CaNi3PdGa6 [Amm2] / PET-OMat-S (machine-learned potential) / G_H: 32.72 GPa / E_VRH: 88.63 GPa / frequency of the highest optical mode at Γ in the computed cell: 224.6 cm^-1 / excess enthalpy over a mechanical mixture of P-6m2 CaPd4Ga6 and P-6m2 CaNi4Ga6: -1.110 meV atom⁻¹ / ν_VRH: 0.354 / longitudinal sound velocity v_l (polycrystalline): 4.518 km/s
RuPdAs [F-43m], (110) slab, 12.1 Å film / GAM (remark: doubtful: it includes the strain energy of another functional's geometry) / surface energy per unit area: 1.0 J/m^2
Si [C2/m], (001) slab, 12.5 Å film, hydrogen-capped / r2SCAN+rVV10 / excess energy per unit surface area vs. the bulk and free H2 molecules: 0.212 J/m^2
Tl2PdClBr3 [Amm2], neutral chlorine-on-thallium antisite (Cl_Tl), 28-atom cell, from the pure elements / SCAN (remark: doubtful: it includes the strain energy of another functional's geometry) / defect formation energy: 2.7 eV
NiTl2OsO6 [Fm-3m] / hybrid DFT (HSE06) (remark: not the ground state) / calculated occupied-unoccupied gap: 0.000 eV / largest single-site spin moment (m_max): 1.781 Bohr magnetons
Co5Pt4 [I4/mmm] / MEAM (force field) / lowest zone-center optical phonon frequency (negative if imaginary): 103.2 cm^-1
L12 TiIr3 [Pm-3m] / hybrid DFT (HSE06) / N(E) within ~0.4 eV of E_F: 0.523 states/eV per atom
WCrCo2 [P4/mmm], tantalum-on-tungsten substitution (Ta_W), 1 in 8 / r2SCAN+SOC / N(E) within ~0.4 eV of E_F: 0.804 states/eV per atom
AuAg4 [I4/mmm], (110) slab, 4.1 Å film / r2SCAN+SOC / N(E) within ~0.2 eV of E_F: 0.342 states/eV per atom
Ti2Pt9Zn [P4/mmm], neutral vacancy on the platinum sublattice (V_Pt) (site 2 of 4), 24-atom cell, from the pure elements / DFT-PBEsol / defect formation energy: 2.2 eV
Ag6InAl [P4/mmm], lead-on-silver substitution (Pb_Ag) (next to 8 Ag, 2 Al and 2 In), 1 in 24 / DFT (r2SCAN) / N(E) within ~0.4 eV of E_F: 0.276 states/eV per atom
CoB2SnO6 [R-3], antimony-on-tin substitution (Sb_Sn), 1 in 4 / hybrid DFT (HSE06) / calculated occupied-unoccupied gap: 1.171 eV / M_tot per cell: 11 Bohr magnetons / largest single-site spin moment (m_max): 2.727 Bohr magnetons
In2Ga2As3Sb [Pmm2], neutral Ga vacancy (next to 4 As), 32-atom cell / DFT (r2SCAN) / average nearest-neighbor outward relaxation at the defect site: -0.162 Å / maximum atomic displacement in the host lattice: 0.193 Å
Nb3Zn [Pm-3n], neutral vacancy on the zinc sublattice (V_Zn), 32-atom cell / r2SCAN+SOC / N(E) within ~0.4 eV of E_F: 1.191 states/eV per atom
UPtSn [P-62m] / DFT-PBEsol / N(E) within ~0.2 eV of E_F: 2.410 states/eV per atom / degree of spin polarisation around E_F: 72.34 % / largest single-site spin moment (m_max): 2.199 Bohr magnetons
SrZn2Al5 [Immm], (010) slab, 7.3 Å film / DFT-PBEsol / surface energy per unit area: 0.9 J/m^2
Cd3SnS4 [P4/mmm] / DFT-PBEsol / N(E) within ~0.4 eV of E_F: 0.138 states/eV per atom
Y6P3TeSe2 [P-1], arsenic-on-phosphorus substitution (As_P) (site 2 of 2), 1 in 9 / HISS / N(E) within ~0.4 eV of E_F: 0.271 states/eV per atom
AuCu2NiSn2 [C2/m] / DFT-PBEsol / lowest zone-center optical phonon frequency (negative if imaginary): 29.59 cm^-1
CdZn2S2Te [P3m1], (11-20) surface, 10.2 Å film / PBEsol+D3(BJ) / EA: 4.1 eV
Pt5SSe4Te5 [P3m1], neutral vacancy on the selenium sublattice (V_Se) (site 2 of 4), 45-atom cell / r2SCAN+rVV10 / N(E) within ~0.4 eV of E_F: 0.326 states/eV per atom
Ta3NbC2N2 [P3m1], neutral carbon-on-nitrogen antisite (C_N) (next to 4 Ta), 32-atom cell, from the pure elements / AM05 (remark: doubtful: it includes the strain energy of another functional's geometry) / defect formation energy: 1.9 eV
La4HfAs5 [I4] / MS1 (remark: doubtful: it includes the strain energy of another functional's geometry) / formation enthalpy: -1.5 eV per atom
NiCuIn4 [P4/mmm], (101) slab, 10.7 Å film / hybrid DFT (HSE06) / calculated E_g: 0.0 eV